Formula & Space group & Case & Theory & Total magnetic moment per atom [μ_B/atom] \\
\hline
CrPd8 & I4/mmm & spins alternating (001) planes & r²SCAN & 0.00 \\